{"formula": "KO3I", "sg": "No. 11", "case": "(010) face, 9.6 Å film", "xc": "PBEsol", "calculated band gap [eV]": 3.44, "observed": "bulk KO3I (P1): optical gap 4.02 eV (single crystal, 298 K, optical absorption edge)"}
{"formula": "ScHf3Te8", "sg": "No. 12", "case": "neutral interstitial Sc, 24-atom cell, from the pure elements", "xc": "MS-PBEl", "remark": "doubtful: it includes the strain energy of another functional's geometry", "defect formation energy [eV]": -2.46}
{"formula": "La4YAu5", "sg": "P4/mmm", "case": "(110) surface, 5.2 Å film", "xc": "PBEsol", "density of states within about 0.2 eV of the Fermi level [states/eV per atom]": 1.093}
{"formula": "Cd2Hg2SeTe2S", "sg": "No. 8", "xc": "PBEsol", "energy of formation [eV per atom]": -0.30}